DFT results

| Formula | Symmetry | Case | Method | Dissolution energy of cobalt [eV] | Solution enthalpy ΔH_sol of Co at the solid solubility limit [eV] | Change in crystal volume on incorporating a single cobalt impurity [Å^3] |
|---|---|---|---|---|---|---|
| Ta5Au | Cmmm | dilute Co solute | DFT-r2SCAN | -0.35 | 0.15 | -4.9 |